DFT results

formula & space group & theory & calculated band gap [eV] \\
\hline
SrCa2US6 & R3 & HSE06 & 2.50 \\
Cs2CrBr2Cl4 & Fmmm & HSE06 & 0.00 \\